DFT results

At the r2SCAN meta-GGA level, YScIn (Pnma) (no spin) shows a theoretical band gap Eg of 0.00 eV. According to r2SCAN meta-GGA, KAg3Mn(CN)6 (P312, No. 149) has an E_f of 0.13 eV/atom. According to r²SCAN+rVV10, CsRa2Br5 (I4/mcm) has a theoretical band gap Eg of 4.91 eV. At the r2SCAN meta-GGA level, cadmium disulfate (C2/c, No. 15) shows a calculated density of 3.30 g/cm³, an E_hull (compound itself excluded from the hull) of 11 meV/atom and a cohesive energy per atom of 4.09 eV/atom.